Relaxed structures from a DFT study of these cases, among others:
- the reaction 1/2 F2(g) → F(surface) on initially bare HfN(100), after adsorbing 1.2 F per nm²
- the reaction F(g) → F(surface) on initially bare HfN(100), after adsorbing 1.2 F per nm²
- the reaction HF(g) → F(surface) + 1/2 H2(g) on initially bare HfN(100), after adsorbing 1.2 F per nm²
- the removal of one surface atom as HfF(g) on initially bare HfN(100), after adsorbing 1.2 F per nm²
- the removal of one surface atom as Hf(g) on bare HfN(100)
- the reaction 1/2 F2(g) → F(surface) on initially bare HfN(100), after adsorbing 2.5 F per nm²
- the reaction F(g) → F(surface) on initially bare HfN(100), after adsorbing 2.5 F per nm²
- the reaction HF(g) → F(surface) + 1/2 H2(g) on initially bare HfN(100), after adsorbing 2.5 F per nm²

They can include metastable forms and reference structures, such as a clean host or a free molecule. Learned potentials proposed many of the starting structures, and made any amorphous part.

The starting surface (32 Hf and 32 N atoms), relaxed in r2SCAN+rVV10 with the first 32 atoms held:
64
Lattice="9.0296 0 0 0 9.0296 0 0 0 26" pbc="T T F"
N 0 0 2
Hf 2.257 0 2
N 4.515 0 2
Hf 6.772 0 2
Hf 0 2.257 2
N 2.257 2.257 2
Hf 4.515 2.257 2
N 6.772 2.257 2
N 0 4.515 2
Hf 2.257 4.515 2
N 4.515 4.515 2
Hf 6.772 4.515 2
Hf 0 6.772 2
N 2.257 6.772 2
Hf 4.515 6.772 2
N 6.772 6.772 2
Hf 0 0 4.257
N 2.257 0 4.257
Hf 4.515 0 4.257
N 6.772 0 4.257
N 0 2.257 4.257
Hf 2.257 2.257 4.257
N 4.515 2.257 4.257
Hf 6.772 2.257 4.257
Hf 0 4.515 4.257
N 2.257 4.515 4.257
Hf 4.515 4.515 4.257
N 6.772 4.515 4.257
N 0 6.772 4.257
Hf 2.257 6.772 4.257
N 4.515 6.772 4.257
Hf 6.772 6.772 4.257
Hf 2.257 0 6.51
N 4.516 -0.001 6.543
Hf 6.774 0 6.513
Hf 0.001 2.256 6.514
N 2.259 2.258 6.543
Hf 4.516 2.256 6.512
N 6.773 2.258 6.543
N 0 4.514 6.543
Hf 2.258 4.515 6.512
N 4.515 4.513 6.542
Hf 6.772 4.514 6.511
Hf 0 6.772 6.512
N 2.257 6.773 6.543
Hf 4.515 6.772 6.515
N 6.773 6.771 6.544
N 0.002 9.027 6.544
Hf 0.001 0.001 8.684
Hf 2.258 2.259 8.684
Hf 6.773 2.256 8.685
Hf 0.002 4.513 8.684
Hf 4.514 4.515 8.684
Hf 2.26 6.77 8.684
Hf 6.771 6.772 8.685
Hf 4.516 9.028 8.684
N 2.258 -0.001 8.836
N 6.773 -0.001 8.84
N 0 2.257 8.841
N 4.516 2.256 8.838
N 2.258 4.514 8.84
N 6.773 4.514 8.837
N 0.001 6.772 8.837
N 4.516 6.772 8.843

The surface at one coverage (1 F, 32 Hf and 32 N atoms), relaxed in r2SCAN+rVV10 with the first 32 atoms held:
65
Lattice="9.0296 0 0 0 9.0296 0 0 0 26" pbc="T T F"
N 0 0 2
Hf 2.257 0 2
N 4.515 0 2
Hf 6.772 0 2
Hf 0 2.257 2
N 2.257 2.257 2
Hf 4.515 2.257 2
N 6.772 2.257 2
N 0 4.515 2
Hf 2.257 4.515 2
N 4.515 4.515 2
Hf 6.772 4.515 2
Hf 0 6.772 2
N 2.257 6.772 2
Hf 4.515 6.772 2
N 6.772 6.772 2
Hf 0 0 4.257
N 2.257 0 4.257
Hf 4.515 0 4.257
N 6.772 0 4.257
N 0 2.257 4.257
Hf 2.257 2.257 4.257
N 4.515 2.257 4.257
Hf 6.772 2.257 4.257
Hf 0 4.515 4.257
N 2.257 4.515 4.257
Hf 4.515 4.515 4.257
N 6.772 4.515 4.257
N 0 6.772 4.257
Hf 2.257 6.772 4.257
N 4.515 6.772 4.257
Hf 6.772 6.772 4.257
Hf 2.258 0.003 6.513
N 4.519 0.004 6.546
Hf 6.772 0.023 6.499
N 9.027 0.004 6.546
Hf 4.538 2.258 6.498
Hf 9.007 2.258 6.498
Hf 2.258 4.513 6.513
N 4.519 4.512 6.546
Hf 6.772 4.492 6.498
N 9.027 4.512 6.546
N 2.258 6.773 6.531
Hf 4.517 6.773 6.513
Hf 9.028 6.773 6.513
N 2.258 2.258 6.56
N 6.773 2.258 6.597
N 6.772 6.773 6.56
Hf 2.258 2.258 8.682
Hf 0.014 4.529 8.677
Hf 4.502 4.529 8.677
Hf 2.258 6.773 8.678
Hf 6.772 6.773 8.682
Hf 0.014 9.016 8.677
Hf 4.501 9.016 8.677
N 2.258 0.006 8.848
N 0.003 2.258 8.785
N 4.512 2.258 8.785
N 2.258 4.509 8.848
N 6.772 4.518 8.785
N 4.521 6.772 8.848
N 9.024 6.772 8.848
N 6.772 9.027 8.785
Hf 6.773 2.258 8.967
F 6.772 2.258 10.91

A gas (1 F and 1 Hf atoms, net moment 1 μB), relaxed in r2SCAN+rVV10:
2
pbc="F F F"
Hf 0 0.008 -0.923
F 0 -0.008 0.923

The surface at one coverage (2 F, 32 Hf and 32 N atoms), relaxed in r2SCAN+rVV10 with the first 32 atoms held:
66
Lattice="9.0296 0 0 0 9.0296 0 0 0 26" pbc="T T F"
N 0 0 2
Hf 2.257 0 2
N 4.515 0 2
Hf 6.772 0 2
Hf 0 2.257 2
N 2.257 2.257 2
Hf 4.515 2.257 2
N 6.772 2.257 2
N 0 4.515 2
Hf 2.257 4.515 2
N 4.515 4.515 2
Hf 6.772 4.515 2
Hf 0 6.772 2
N 2.257 6.772 2
Hf 4.515 6.772 2
N 6.772 6.772 2
Hf 0 0 4.257
N 2.257 0 4.257
Hf 4.515 0 4.257
N 6.772 0 4.257
N 0 2.257 4.257
Hf 2.257 2.257 4.257
N 4.515 2.257 4.257
Hf 6.772 2.257 4.257
Hf 0 4.515 4.257
N 2.257 4.515 4.257
Hf 4.515 4.515 4.257
N 6.772 4.515 4.257
N 0 6.772 4.257
Hf 2.257 6.772 4.257
N 4.515 6.772 4.257
Hf 6.772 6.772 4.257
Hf 6.772 0.019 6.497
Hf 4.534 2.258 6.497
Hf 9.01 2.258 6.497
Hf 2.258 4.534 6.498
Hf 6.772 4.495 6.497
Hf 0.019 6.772 6.497
Hf 4.495 6.772 6.497
Hf 2.258 9.01 6.497
N 0 0 6.551
N 4.515 0 6.551
N 2.258 2.258 6.579
N 6.772 2.258 6.592
N 0 4.515 6.551
N 4.515 4.515 6.551
N 2.258 6.772 6.592
N 6.772 6.772 6.579
Hf 0 0 8.674
Hf 4.515 0 8.674
Hf 2.258 2.257 8.68
Hf 0 4.515 8.674
Hf 4.515 4.515 8.674
Hf 6.772 6.772 8.68
N 2.257 0.009 8.791
N 0.009 2.257 8.791
N 4.506 2.257 8.791
N 2.257 4.506 8.791
N 6.772 4.524 8.791
N 4.523 6.772 8.791
N 9.021 6.772 8.791
N 6.772 9.021 8.791
Hf 6.772 2.258 8.965
Hf 2.257 6.772 8.965
F 6.773 2.26 10.901
F 2.258 6.774 10.901

The surface at one coverage (4 F, 32 Hf and 32 N atoms, net moment 0.9 μB), relaxed in r2SCAN+rVV10 with the first 32 atoms held:
68
Lattice="9.0296 0 0 0 9.0296 0 0 0 26" pbc="T T F"
N 0 0 2
Hf 2.257 0 2
N 4.515 0 2
Hf 6.772 0 2
Hf 0 2.257 2
N 2.257 2.257 2
Hf 4.515 2.257 2
N 6.772 2.257 2
N 0 4.515 2
Hf 2.257 4.515 2
N 4.515 4.515 2
Hf 6.772 4.515 2
Hf 0 6.772 2
N 2.257 6.772 2
Hf 4.515 6.772 2
N 6.772 6.772 2
Hf 0 0 4.257
N 2.257 0 4.257
Hf 4.515 0 4.257
N 6.772 0 4.257
N 0 2.257 4.257
Hf 2.257 2.257 4.257
N 4.515 2.257 4.257
Hf 6.772 2.257 4.257
Hf 0 4.515 4.257
N 2.257 4.515 4.257
Hf 4.515 4.515 4.257
N 6.772 4.515 4.257
N 0 6.772 4.257
Hf 2.257 6.772 4.257
N 4.515 6.772 4.257
Hf 6.772 6.772 4.257
Hf 2.257 0 6.49
Hf 6.772 0 6.49
Hf 0 2.258 6.49
Hf 4.515 2.257 6.49
Hf 2.257 4.515 6.49
Hf 6.772 4.515 6.49
Hf 0 6.772 6.49
Hf 4.515 6.772 6.49
N 0 0 6.6
N 4.515 0 6.6
N 2.257 2.258 6.568
N 6.772 2.258 6.568
N 0 4.515 6.6
N 4.515 4.515 6.6
N 2.257 6.772 6.568
N 6.772 6.772 6.568
N 2.258 0 8.746
N 6.772 0 8.746
N 0 2.257 8.746
Hf 2.258 2.258 8.677
N 4.515 2.257 8.746
Hf 6.772 2.257 8.677
N 2.258 4.515 8.746
N 6.772 4.515 8.746
N 0 6.772 8.746
Hf 2.257 6.772 8.677
N 4.515 6.772 8.746
Hf 6.772 6.772 8.677
Hf 0 0 8.981
Hf 4.515 0 8.981
Hf 0 4.515 8.981
Hf 4.515 4.515 8.981
F 0 0 10.89
F 4.515 0.001 10.89
F 0.001 4.515 10.89
F 4.515 4.515 10.89

The surface at one coverage (6 F, 32 Hf and 32 N atoms, net moment 1.1 μB), relaxed in r2SCAN+rVV10 with the first 32 atoms held:
70
Lattice="9.0296 0 0 0 9.0296 0 0 0 26" pbc="T T F"
N 0 0 2
Hf 2.257 0 2
N 4.515 0 2
Hf 6.772 0 2
Hf 0 2.257 2
N 2.257 2.257 2
Hf 4.515 2.257 2
N 6.772 2.257 2
N 0 4.515 2
Hf 2.257 4.515 2
N 4.515 4.515 2
Hf 6.772 4.515 2
Hf 0 6.772 2
N 2.257 6.772 2
Hf 4.515 6.772 2
N 6.772 6.772 2
Hf 0 0 4.257
N 2.257 0 4.257
Hf 4.515 0 4.257
N 6.772 0 4.257
N 0 2.257 4.257
Hf 2.257 2.257 4.257
N 4.515 2.257 4.257
Hf 6.772 2.257 4.257
Hf 0 4.515 4.257
N 2.257 4.515 4.257
Hf 4.515 4.515 4.257
N 6.772 4.515 4.257
N 0 6.772 4.257
Hf 2.257 6.772 4.257
N 4.515 6.772 4.257
Hf 6.772 6.772 4.257
Hf 2.257 0.024 6.482
Hf 0.024 2.257 6.482
Hf 4.491 2.257 6.482
Hf 2.257 4.491 6.482
Hf 6.772 4.538 6.482
Hf 4.538 6.772 6.482
Hf 9.006 6.772 6.482
Hf 6.772 9.006 6.482
N 0 0 6.602
N 4.515 0 6.602
N 2.257 2.257 6.611
N 6.772 2.258 6.635
N 0 4.515 6.602
N 4.515 4.515 6.602
N 2.257 6.772 6.635
N 6.772 6.772 6.611
N 6.772 0.016 8.716
N 4.53 2.257 8.716
Hf 6.772 2.258 8.71
N 9.014 2.257 8.716
N 2.257 4.53 8.716
N 6.772 4.499 8.716
N 0.016 6.772 8.716
Hf 2.258 6.772 8.71
N 4.499 6.772 8.716
N 2.257 9.014 8.716
Hf 0 0 8.983
Hf 4.515 0 8.983
Hf 2.257 2.257 8.982
Hf 0 4.515 8.983
Hf 4.515 4.515 8.983
Hf 6.772 6.772 8.982
F 0 0.001 10.871
F 4.515 0 10.871
F 2.257 2.258 10.863
F 0 4.514 10.871
F 4.515 4.515 10.871
F 6.772 6.773 10.863

The surface at one coverage (8 F, 32 Hf and 32 N atoms, net moment 1.3 μB), relaxed in r2SCAN+rVV10 with the first 32 atoms held:
72
Lattice="9.0296 0 0 0 9.0296 0 0 0 26" pbc="T T F"
N 0 0 2
Hf 2.257 0 2
N 4.515 0 2
Hf 6.772 0 2
Hf 0 2.257 2
N 2.257 2.257 2
Hf 4.515 2.257 2
N 6.772 2.257 2
N 0 4.515 2
Hf 2.257 4.515 2
N 4.515 4.515 2
Hf 6.772 4.515 2
Hf 0 6.772 2
N 2.257 6.772 2
Hf 4.515 6.772 2
N 6.772 6.772 2
Hf 0 0 4.257
N 2.257 0 4.257
Hf 4.515 0 4.257
N 6.772 0 4.257
N 0 2.257 4.257
Hf 2.257 2.257 4.257
N 4.515 2.257 4.257
Hf 6.772 2.257 4.257
Hf 0 4.515 4.257
N 2.257 4.515 4.257
Hf 4.515 4.515 4.257
N 6.772 4.515 4.257
N 0 6.772 4.257
Hf 2.257 6.772 4.257
N 4.515 6.772 4.257
Hf 6.772 6.772 4.257
Hf 4.521 2.257 6.488
Hf 9.028 2.257 6.511
Hf 2.279 4.549 6.508
Hf 6.751 4.578 6.5
Hf 4.545 6.772 6.528
N 6.765 6.772 6.467
Hf 8.996 6.772 6.496
Hf 2.279 8.995 6.507
Hf 6.751 8.966 6.5
N 9.028 0.003 6.63
N 2.26 2.257 6.626
N 6.774 2.257 6.576
N 4.514 4.519 6.605
N 9.028 4.512 6.629
N 2.258 6.772 6.562
N 4.514 9.026 6.606
N 6.784 0.117 8.654
N 4.522 2.258 8.725
N 6.784 4.399 8.653
N 2.272 4.519 8.714
N 0.117 6.772 8.678
N 4.379 6.772 8.671
N 2.271 9.025 8.714
Hf 2.344 2.258 8.781
Hf 6.711 2.257 8.759
Hf 8.912 4.66 8.786
Hf 8.913 8.885 8.786
N -0.001 2.258 8.857
Hf 4.633 4.654 8.974
Hf 2.259 6.772 9.022
Hf 4.633 8.891 8.974
F 8.992 0.262 10.892
F 1.985 2.258 10.899
F 7.037 2.258 10.891
F 8.992 4.254 10.891
F 4.624 4.525 10.868
F 2.165 6.772 10.918
F 4.624 9.019 10.868
Hf 9.024 2.258 11.252
F 9.025 2.261 13.126

The surface at one coverage (12 F, 32 Hf and 32 N atoms, net moment 1.4 μB), relaxed in r2SCAN+rVV10 with the first 32 atoms held:
76
Lattice="9.0296 0 0 0 9.0296 0 0 0 26" pbc="T T F"
N 0 0 2
Hf 2.257 0 2
N 4.515 0 2
Hf 6.772 0 2
Hf 0 2.257 2
N 2.257 2.257 2
Hf 4.515 2.257 2
N 6.772 2.257 2
N 0 4.515 2
Hf 2.257 4.515 2
N 4.515 4.515 2
Hf 6.772 4.515 2
Hf 0 6.772 2
N 2.257 6.772 2
Hf 4.515 6.772 2
N 6.772 6.772 2
Hf 0 0 4.257
N 2.257 0 4.257
Hf 4.515 0 4.257
N 6.772 0 4.257
N 0 2.257 4.257
Hf 2.257 2.257 4.257
N 4.515 2.257 4.257
Hf 6.772 2.257 4.257
Hf 0 4.515 4.257
N 2.257 4.515 4.257
Hf 4.515 4.515 4.257
N 6.772 4.515 4.257
N 0 6.772 4.257
Hf 2.257 6.772 4.257
N 4.515 6.772 4.257
Hf 6.772 6.772 4.257
N 9.018 0 6.479
Hf 6.783 4.528 6.508
N 0.016 4.553 6.48
N 2.262 6.758 6.474
N 2.249 2.225 6.576
Hf 4.487 2.225 6.575
Hf 0.021 2.261 6.58
N 6.772 2.254 6.613
Hf 2.252 4.519 6.583
N 4.507 4.517 6.554
Hf 0.065 6.78 6.611
Hf 4.467 6.797 6.585
N 6.798 6.785 6.606
Hf 2.227 9 6.596
N 4.514 9.023 6.561
Hf 6.793 9.027 6.65
N 2.312 0.022 8.631
N 8.977 2.583 8.605
N 2.355 4.265 8.613
N 4.568 2.264 8.693
N 6.672 4.523 8.682
N 8.985 6.666 8.733
N 4.674 6.757 8.678
Hf 6.825 2.347 8.832
Hf 6.78 6.713 8.824
N 6.596 9.024 8.814
Hf 4.407 4.582 9.032
Hf 2.134 2.181 9.114
Hf 4.369 8.956 9.337
Hf 0.278 4.574 9.439
Hf 1.282 7.735 9.962
F 0.144 0.472 10.199
F 3.161 1.291 10.649
F 1.588 5.833 10.604
F 1.327 3.136 10.716
F 3.196 7.779 10.71
F 7.109 1.961 10.846
F 4.447 4.511 10.915
F 6.795 7.058 10.871
F 8.227 4.683 11.005
F 5.342 0.063 11.186
Hf 7.398 8.987 11.227
F 0.041 7.732 11.634
F 7.377 0.319 13.056

The surface at one coverage (16 F, 32 Hf and 32 N atoms), relaxed in r2SCAN+rVV10 with the first 32 atoms held:
80
Lattice="9.0296 0 0 0 9.0296 0 0 0 26" pbc="T T F"
N 0 0 2
Hf 2.257 0 2
N 4.515 0 2
Hf 6.772 0 2
Hf 0 2.257 2
N 2.257 2.257 2
Hf 4.515 2.257 2
N 6.772 2.257 2
N 0 4.515 2
Hf 2.257 4.515 2
N 4.515 4.515 2
Hf 6.772 4.515 2
Hf 0 6.772 2
N 2.257 6.772 2
Hf 4.515 6.772 2
N 6.772 6.772 2
Hf 0 0 4.257
N 2.257 0 4.257
Hf 4.515 0 4.257
N 6.772 0 4.257
N 0 2.257 4.257
Hf 2.257 2.257 4.257
N 4.515 2.257 4.257
Hf 6.772 2.257 4.257
Hf 0 4.515 4.257
N 2.257 4.515 4.257
Hf 4.515 4.515 4.257
N 6.772 4.515 4.257
N 0 6.772 4.257
Hf 2.257 6.772 4.257
N 4.515 6.772 4.257
Hf 6.772 6.772 4.257
F 0 0 6.369
F 4.515 0 6.369
F 2.258 2.258 6.369
F 6.772 2.257 6.369
F 0 4.515 6.369
F 4.515 4.515 6.369
F 2.258 6.772 6.369
F 6.772 6.772 6.369
Hf 2.259 2.256 8.458
Hf 6.774 2.257 8.458
Hf 0.002 4.514 8.458
Hf 4.516 4.514 8.458
Hf 2.259 6.772 8.458
Hf 6.774 6.771 8.458
Hf 0.001 9.029 8.458
Hf 4.517 9.028 8.458
N 2.259 -0.001 8.571
N 6.773 -0.001 8.571
N 0.001 2.257 8.571
N 4.516 2.257 8.571
N 2.259 4.514 8.571
N 6.773 4.514 8.571
N 0.001 6.772 8.571
N 4.516 6.772 8.571
N 0.001 0 10.618
N 4.516 0 10.618
N 2.258 2.257 10.618
N 6.773 2.257 10.618
N 0.001 4.514 10.618
N 4.516 4.514 10.618
N 2.258 6.772 10.618
N 6.773 6.772 10.618
Hf 0.002 2.257 10.948
Hf 4.516 2.255 10.948
Hf 2.26 4.513 10.948
Hf 6.773 4.513 10.948
Hf 0.002 6.77 10.948
Hf 4.516 6.772 10.948
Hf 2.258 9.028 10.948
Hf 6.775 9.028 10.948
F 2.257 0.004 12.822
F 6.769 0.003 12.822
F 4.513 2.263 12.822
F 9.028 2.259 12.822
F 2.254 4.518 12.822
F 6.772 4.518 12.822
F 4.513 6.774 12.822
F 9.028 6.777 12.822

The surface at one coverage (24 F, 32 Hf and 32 N atoms), relaxed in r2SCAN+rVV10 with the first 32 atoms held:
88
Lattice="9.0296 0 0 0 9.0296 0 0 0 26" pbc="T T F"
N 0 0 2
Hf 2.257 0 2
N 4.515 0 2
Hf 6.772 0 2
Hf 0 2.257 2
N 2.257 2.257 2
Hf 4.515 2.257 2
N 6.772 2.257 2
N 0 4.515 2
Hf 2.257 4.515 2
N 4.515 4.515 2
Hf 6.772 4.515 2
Hf 0 6.772 2
N 2.257 6.772 2
Hf 4.515 6.772 2
N 6.772 6.772 2
Hf 0 0 4.257
N 2.257 0 4.257
Hf 4.515 0 4.257
N 6.772 0 4.257
N 0 2.257 4.257
Hf 2.257 2.257 4.257
N 4.515 2.257 4.257
Hf 6.772 2.257 4.257
Hf 0 4.515 4.257
N 2.257 4.515 4.257
Hf 4.515 4.515 4.257
N 6.772 4.515 4.257
N 0 6.772 4.257
Hf 2.257 6.772 4.257
N 4.515 6.772 4.257
Hf 6.772 6.772 4.257
N 7.032 2.11 6.182
N 2.518 6.625 6.182
N 8.848 0.116 6.299
N 2.161 2.366 6.319
N 0.083 4.367 6.308
N 4.333 4.631 6.299
N 6.676 6.88 6.319
N 4.598 8.882 6.308
Hf 6.737 0.134 6.708
Hf 2.222 4.649 6.708
Hf 0.002 2.189 6.77
Hf 4.517 6.703 6.77
Hf 3.321 1.12 7.497
F 4.95 2.31 7.468
Hf 7.836 5.635 7.497
F 0.435 6.825 7.468
F 6.539 4.175 8.012
F 2.024 8.69 8.012
N 7.056 0.148 8.705
N 2.541 4.663 8.705
N 0.167 1.857 8.775
Hf 4.569 3.945 8.835
N 4.682 6.371 8.775
Hf 0.055 8.46 8.834
F 4.452 0.021 9.137
F 8.967 4.535 9.137
N 3.214 2.163 9.285
N 7.729 6.677 9.285
Hf 1.499 3.124 9.802
Hf 6.014 7.639 9.802
F 5.6 2.337 9.99
F 1.085 6.852 9.99
Hf 7.642 1.548 10.334
Hf 3.127 6.063 10.334
F 6.819 4.347 10.446
F 2.305 8.862 10.446
N 8.775 0.029 10.859
Hf 3.872 1.08 10.941
N 4.26 4.544 10.859
Hf 8.387 5.595 10.941
F 8.847 3.08 11.111
F 4.332 7.595 11.111
F 5.901 0.306 11.184
F 1.386 4.821 11.184
F 2.087 2.137 11.538
F 6.602 6.652 11.538
F 6.886 2.32 12.188
F 2.371 6.835 12.188
Hf 5.634 3.988 12.251
Hf 1.119 8.503 12.251
F 4.468 2.312 12.475
F 8.983 6.827 12.475
F 3.043 0.237 12.683
F 7.557 4.752 12.683
F 0.499 0.285 13.826
F 5.014 4.8 13.826
